reduced-density amorphous InGaZnO4 (ρ = 5.24 g cm⁻³), O atom (bonded to 2 In and 1 Zn; 3.51 Å from the defect) at an O vacancy holding one H (charge +1; as H on metal; the missing O was bonded to 1 In, 1 Ga and 1 Zn; nearest metals Ga at 1.5 Å, Zn at 2.4 Å, In at 3.3 Å, Zn at 3.4 Å and Zn at 3.4 Å)
functional: LAK on r²SCAN geometries
remark: such values missed their lab check; a learned potential made the glass
nuclear quadrupole coupling constant C_Q of ¹⁷O: 3.37 MHz